Simulation summary

With MACE-MPA-0 (machine-learned potential), we obtain for lanthanum yttrium lutetium oxide (La₃YLu₄O₁₂) (space group Pm) a Voigt–Reuss–Hill shear modulus of 68.36 GPa, a VRH-averaged elastic modulus E of 177.0 GPa, a highest zone-center phonon frequency of the computed cell of 604.1 cm⁻¹, a mixing enthalpy with respect to Pnma LaLuO₃ and Pnma YLuO₃ of 4.946 meV/atom, a Poisson's ratio νH in the Hill approximation of 0.295 and a polycrystalline longitudinal sound velocity of 5.393 km s⁻¹.

With MACE-MPA-0 (machine-learned potential), we obtain for niobium vanadium antimonide (NbVSb₄) (space group Cm) a Voigt–Reuss–Hill shear modulus of 45.74 GPa, a VRH-averaged elastic modulus E of 117.8 GPa, a Poisson's ratio νH in the Hill approximation of 0.287, a polycrystalline longitudinal sound velocity of 4.392 km s⁻¹, a transverse wave speed cT in a polycrystalline solid of 2.399 km s⁻¹ and a ΘD (elastic) of 284.4 K.